{"compound": "ScMgMo", "space_group": "P4/nmm, No. 129", "method": "RPA on RPBE's orbitals, for r2SCAN's lowest face", "RPA surface energy [J m-2]": 0.76}